Calculated properties

| Crystal | Case | Method | d(H–N) at the TS (bond formed) [Å] | d(Hf–N) at the TS (bond formed) [Å] | d(N–H) at the TS (bond cleaved) [Å] | d(Hf–N) at the TS (bond cleaved) [Å] | Lower bound on the imaginary frequency of the transition state [cm^-1] |
|---|---|---|---|---|---|---|---|
| β-Si3N4(10-10) terminated with 4.5 NH2 and 4.5 NH groups per nm² | reaction N-H* + Hf(NMe2)4 → N-Hf(NMe2)3* + HNMe2 (first ligand exchange), in-plane supercell area 1.32 nm² | r2SCAN+rVV10 | 1.48 | 2.32 | 1.17 | 2.43 | 470 |